Simulation summary

## Cu1 La1 O3 (P2₁/c, no. 14)
PBEsol+U+D3(BJ) results
calculated smallest valence-to-conduction band gap at the same k-point: 1.255 eV